According to LC-ωPBE-D3(BJ)/SMD//B3LYP-D4, the aqueous cleavage of the Si-Si bond of SiH-Si across the dimer of a nine-atom cage cut from Si(100) and capped with H (a cluster model of silicon) by water (3 further explicit waters, in pure water, direct path with no adduct) (remark: this method missed its lab check; the change with temperature is unreliable) has a log10(k_Eyring/s⁻¹) per bond at 80 °C in pure water of -4.0 and a log10(k_Eyring/s⁻¹) per bond at 160 °C in pure water of -2.3. At the PBEsol ΔSCF on r2SCAN geometries level, the (Bi_Si–N_i) defect complex in Si (charge 0, atom: Si with 1 N at 1.77 Å, 3 Si at 2.28 to 2.34 Å and 1 Bi at 2.83 Å, 1.8 Å from the defect) (remark: such values missed their lab check; one k-point can split like atoms by about 0.3 eV; the frozen core may make Si's shifts 10 to 20% too large) shows a Si 2p core-level shift relative to the perfect crystal of 0.36 eV. According to LAK + Boltzmann transport with a constant mean free path, Ir1 Ta1 (Pmma, No. 51) (r2SCAN-optimized geometry with lattice parameters b < c < a) (remark: not checked against measurements) has a transverse orbital magnetoresistance Δρ/ρ at Bλ = 100 T nm (averaged over three axes) of 2.3 %, a transverse orbital magnetoresistance Δρ/ρ at Bλ = 1000 T nm (averaged over three axes) of 40 %, an orbital contribution to the longitudinal magnetoresistance at Bλ = 100 T nm, averaged over x, y and z of 0.41 % and an orbital contribution to the longitudinal magnetoresistance at Bλ = 1000 T nm, averaged over x, y and z of 7.0 %. According to transition-state theory on r2SCAN+rVV10, the reaction SiMe3(NMe2) → SiC5H15N(H)* (in which the surface's O-H bond parts, with what it took from the surface in brackets; SiMe3(NMe2) = (dimethylamino)trimethylsilane) on (3 OH + 1 H2O) per 4 top Ga atoms on GaN(0001) (1.05 nm² surface unit cell, gas-phase pressure of 10 Pa) (remark: this method missed its lab check on sticking probabilities; no saddle was found; the polar slab has an unscreened field; the product can fall back, so it assumes a further step that takes 1 s; the slab has a lower form) has a base-10 logarithm of the per-site net rate in s⁻¹ at 150 °C, assuming no competing reactions of -5.3, a base-10 logarithm of the per-site net rate in s⁻¹ at 250 °C, assuming no competing reactions of -7.0, a base-10 logarithm of the per-site net rate in s⁻¹ at 350 °C, assuming no competing reactions of -8.2 and a base-10 logarithm of the per-site net rate in s⁻¹ at 450 °C, assuming no competing reactions of -9.0. At the transition-state theory with Eckart tunneling on PBE0-D3(BJ)//ωB97X-D3(BJ) level, the bimolecular gas-phase abstraction step O + SiH(CH3)3 → SiH(CH2)(CH3)2 + OH shows a log10(k∞/cm³ molecule⁻¹ s⁻¹) at 100 °C of -11.9, a log10(k∞/cm³ molecule⁻¹ s⁻¹) at 200 °C of -11.9, a log10(k∞/cm³ molecule⁻¹ s⁻¹) at 300 °C of -11.8 and a log10(k∞/cm³ molecule⁻¹ s⁻¹) at 400 °C of -11.7. According to r2SCAN-D4//ωB97X-D3(BJ), the gas-phase dissociative electron attachment e⁻ + BMe2(OH) → BMe2 + OH⁻ (remark: not checked against measurements) has a 0 K thermochemical threshold energy of 4.50 eV. At the rev-vdW-DF2//r2SCAN+rVV10 level, the ligand transfer F* + BCl3 → Cl* + BFCl2, which hands Cl to a top Al atom (originally bonded to 4 F and 2 O) on amorphous AlOF (1.39 nm² cell) (remark: r2SCAN+rVV10 missed its lab check on barriers; a lower path may exist; much of the barrier may be the way back from a partly reacted state; one site of one small amorphous model; the barrier may be largely the molecule's release from another site; the starting site has a lower form) shows an energy barrier from the adsorbed state of 0.36 eV, a saddle-point energy relative to the separated reactants of 0.02 eV, a backward barrier from the adsorbed product state of 0.77 eV and an overall barrier including desorption (largest rise from any state to a later one) of 0.51 eV. According to ωB97M-V//ωB97X-D3(BJ), gaseous CH3C(OH)CHCO (remark: not checked against measurements) has an adiabatic electron affinity (anion optimises to a rearranged structure) of 2.79 eV. According to r2SCAN+rVV10, a vacuum-separated Hf0.5Zr0.5O2 (001) slab containing 6 cation planes and constructed from the non-centrosymmetric orthorhombic structure (space group Pca2_1) (polar axis c, Hf and Zr in alternate planes, with 2 × (F⁻ added on the positive face and O replaced by F on the negative face) per 26 Å² cell, faces named by its polarization as cut) (remark: not checked against measurements; the film left that phase as it relaxed, and what it became depends on the search; rough, as the bare film leaves this phase) has an energy change relative to the clean slab per surface charge pair added, with HF uptake and H2O release (negative if favourable) of -3.196 eV. At the PBEsol level, B2 Mo3 (P4/mbm, No. 127) (at the r2SCAN equilibrium geometry) shows an areal ballistic conductance for transport normal to the (001) plane of 0.769 ×10¹⁵ S/m², an areal ballistic conductance for transport normal to the (100) plane of 0.904 ×10¹⁵ S/m², an areal ballistic conductance for transport normal to the (110) plane of 0.877 ×10¹⁵ S/m², an areal ballistic conductance for transport normal to the (101) plane of 0.771 ×10¹⁵ S/m² and an areal ballistic conductance for transport normal to the (111) plane of 0.786 ×10¹⁵ S/m². At the scalar-relativistic ωB97M-V level, an isolated pair of neutral Br and Te atoms (lowest electronic state found, relative to the separate atoms) (remark: not checked against measurements) shows an interatomic potential at 0.3 Å of 10715.8 eV, an interatomic potential at 0.35 Å of 7306.5 eV, an interatomic potential at 0.4 Å of 5112.5 eV, an interatomic potential at 0.45 Å of 3606.5 eV, an interatomic potential at 0.5 Å of 2629.4 eV and an interatomic potential at 0.6 Å of 1507.3 eV. According to PBEsol, the (N_O–V_O) defect complex in monoclinic ZrO2 (lowest-energy state along the hop path) (remark: a rival form or path lies close; not checked against measurements) has a minimum principal component of the elastic dipole tensor, charge state -1, Fermi level at the valence band maximum (positive for expansion) of -0.8 eV, an intermediate principal value of the elastic dipole tensor (positive = expansive) for charge state -1, Fermi level at the VBM of 0.2 eV and a largest principal value of the elastic dipole tensor in charge state -1 with the Fermi level at the VBM (positive for lattice expansion) of 5.5 eV. At the B2GP-PLYP-D3(BJ)//ωB97X-D3(BJ) level, gaseous Mo(CO)4(OH2) (name: aquatetracarbonylmolybdenum) (remark: not checked against measurements; an electronic state is unsure) shows a VEA of 0.76 eV. At the r2SCAN level, scandium-doped wurtzite AlN (25% of cation sites) with dopants filling consecutive basal planes in turn (Al36Sc12N48 supercell, zero stress) shows a lattice parameter a of 3.197 Å and a c-axis length of 5.135 Å. At the r2SCAN level, an O atom (bonded to 2 Ga and 1 Zn; 3.82 Å from the defect) at interstitial H (charge +1; as a hydroxyl; nearest metals Zn at 2.6 Å, In at 2.6 Å, In at 2.7 Å, Ga at 3.3 Å and Ga at 3.6 Å) in amorphous InGaZnO4 of low density (4.75 g/cm³) (remark: not checked against measurements; a learned potential made the glass; includes a lasting rearrangement of the glass; without the cell's charged background, about 0.2 eV higher per unit of positive charge; with the core hole its sign may differ) shows an initial-state O 1s core-level binding energy shift relative to the O average in the defect-free film of 0.35 eV and an initial-state O 1s core-level binding energy shift relative to the same atom in the defect-free structure of 0.03 eV. At the transition-state theory on r2SCAN-D4//PBE0-D3(BJ) level, the gas-phase reaction ZnH(NHtBu) → ZnH(NH2) + Me2C=CH2 (remark: not checked against measurements) shows a log10(k∞/s⁻¹) at 200 °C of -15.6, a log10(k∞/s⁻¹) at 300 °C of -10.5 and a log10(k∞/s⁻¹) at 400 °C of -6.9. At the ωB97M-V/SMD//B3LYP-D4 level, HCl-mediated Si–O bond scission in the SiO2 model cluster Si(OSiH3)2F-OSiH3 in water (direct reaction with 1 molar preassociated etchant, no adduct formed, 3 added explicit waters, not the lowest path identified) (remark: this method missed its lab check) shows a free energy of activation ΔG_act (25 °C, max. rise from reactants or any prior minimum) of 89.5 kJ/mol. According to RPBE on r2SCAN geometries, substitutional Ti on the Ru site in amorphous Ru70Ta30 (averaged over sites) (remark: not checked against measurements; a learned potential made the glass; only 2 sites gave a value; sites were chosen for an easy hop of the host's atom) has a binding energy with an adjacent ruthenium vacancy, positive when binding is favorable of 0.26 eV and an Em (hop into adjacent Ru vacancy) of 0.20 eV. According to r2SCAN+rVV10, (cyclopentadienyl)tris(dimethylamido)hafnium adsorbed on a full inhibitor layer of butylamine (bound by BuNH2 → C4H10N* + ½ H2; 6.1 per nm²) on clean W(110) surface (slab cell with a surface area of 1.48 nm²) (remark: not checked against measurements) has a non-dissociative adsorption energy (negative if bound) of -0.62 eV. At the ωB97M-V//ωB97X-D3(BJ) level, the fragmentation of gas-phase TiF2(OH)2⁺ to OH⁺ and neutral TiF2(OH) (remark: not checked against measurements) shows a 0 K dissociation energy of 5.95 eV. According to PBE0-D3(BJ), the gas-phase reaction MoCl5(NEt2) → MoCl5 + NEt2 (remark: not checked against measurements) has a BDE_298 of 125.3 kJ/mol and a ΔrS(298 K, 1 bar) of 197 J/(mol K). According to HSE06 + Boltzmann transport with a constant relaxation time, Td-TaIrTe4 (crystal structure from r²SCAN, cell edges a, b, c in order of increasing length) (remark: the same calculation in r2SCAN missed its lab check on Hall coefficients for a constant mean free path; without dispersion, so weakly bound layers or chains may lie too far apart; its Fermi surface is small, so slight doping could change this greatly; this method found a gap on its coarse mesh, which may be false; a component's sign depends on the scattering that is assumed; so anisotropic that a polycrystal's value can lie far from the mean; numerically unsure, as it hardly conducts in one direction) has an ordinary Hall coefficient for B ∥ a and ωcτ ≪ 1 at 295 K (RH < 0 for electrons) of 875 ×10⁻¹⁰ m³/C, an ordinary Hall effect (OHE) coefficient in a weak b-axis magnetic field at 295 K (negative for electrons) of 483 ×10⁻¹⁰ m³/C, a low-field ordinary Hall coeff. (295 K, B ∥ c, n-type negative) of 322 ×10⁻¹⁰ m³/C and an ordinary Hall effect (OHE) coefficient averaged over orientations at 295 K (weak field, negative for electrons) of 560 ×10⁻¹⁰ m³/C. At the transition-state theory on HSE06-D3(BJ)//r2SCAN+rVV10 level, tricarbonyl(trimethylenemethane)ruthenium adsorbed on a full inhibitor layer of CF3COOH (bound by CF3COOH + NH2* → C2O2F3* + NH3; 3.4 per nm²), less one molecule per cell, on a-Si3N4 surface bearing 4.3 NH2 groups and 4.3 NH groups per nm² (slab cell with a surface area of 1.16 nm²) (remark: not checked against measurements; one patch of a glass that a learned potential made; the slab has a lower form; with estimated vibrations) shows a molecular desorption activation energy from the local Arrhenius slope at 250 °C of 0.55 eV, a log10 of the rate constant for non-dissociative desorption in s⁻¹ at 150 °C of 11.0, a log10 of the rate constant for non-dissociative desorption in s⁻¹ at 250 °C of 12.2 and a log10 of the rate constant for non-dissociative desorption in s⁻¹ at 350 °C of 13.1. At the rev-vdW-DF2 level, the C(CH2)CCCCHCH ring adsorbed on Ru(10-15) shows a net Bader charge of the adsorbate of -1.12 e, a Δφ on adsorption at 1.35 nm² per adsorbate of -0.38 eV and a top harmonic vibrational frequency of the adsorbed species of 3069 cm-1.